Simulation summary

At the harmonic transition-state theory on optB88-vdW//rev-vdW-DF2 level, the reaction IrCp(CO)2* → IrCp(CO)* + CO* on Ir(211) precovered with 5.5 H per nm² (1.82 nm² cell) (remark: the same calculation in rev-vdW-DF2 missed its lab check on clean surfaces' barriers; an adsorbate's ring lies on the surface, and has nearly left its metal; may be too fast, as any rise to the separated fragments isn't counted) shows a decadic logarithm of the forward rate coefficient in s⁻¹ at 200 °C of 12.6, a decadic logarithm of the forward rate coefficient in s⁻¹ at 300 °C of 12.7 and a decadic logarithm of the forward rate coefficient in s⁻¹ at 400 °C of 12.8.